Compound, System, Theory, Remark, "Core-level Zn 2p binding-energy shift (relative to its element's mean in the defect-free film, mean over 24 sites where that is Zn) [eV]", "Core-level Zn 2p binding-energy shift (relative to its element's mean in the defect-free film, lowest of 24 sites where that is Zn) [eV]", "Core-level Zn 2p binding-energy shift (relative to its element's mean in the defect-free film, highest of 24 sites where that is Zn) [eV]", "Core-level Zn 2p binding-energy shift (relative to its element's mean in the defect-free film, mean over the 17 sites where it's bonded to 3 O) [eV]", "Core-level Zn 2p binding-energy shift (relative to its element's mean in the defect-free film, mean over the 7 sites where it's bonded to 4 O) [eV]"
amorphous oxide with a metal composition of In:Ga:Zn = 1:3:6, metal atom (of those within 4 Å) whose 1s level changes most at an O vacancy (charge +2), LAK ΔSCF on r2SCAN geometries, "not checked against measurements; a learned potential made the glass; without the cell's charged background, about 0.2 eV higher per unit of positive charge; some sites aren't minima in HSE06; some sites include a lasting rearrangement of the glass", 0.64, -0.66, 1.34, 0.80, 0.22